First-principles data

r2SCAN+SOC predicts that monoclinic YAuBi2 (space group C2/m) has an average DOS within approximately ±0.4 eV of the Fermi level of 0.353 states/eV per atom.